Computed values

| Compound | Symmetry | Theory | Result |
|---|---|---|---|
| cubic MnFeCo2 | Fm-3m | r2SCAN meta-GGA | shear modulus 123 GPa; Young's modulus 306 GPa |
| tetragonal RaPbCl2F2 | P4mm | HSE06 hybrid DFT | calculated least direct gap 5.20 eV; calculated band gap with spin-orbit coupling 4.58 eV; density 6.50 g/cm³; energy above competing phases 26 meV/atom |
| Mn16NiRh15Si16 | Cm | r2SCAN meta-GGA | bulk modulus 155 GPa |
| Be2Sn2SbP3 | C2 | r2SCAN meta-GGA | formation energy -0.2 eV/atom |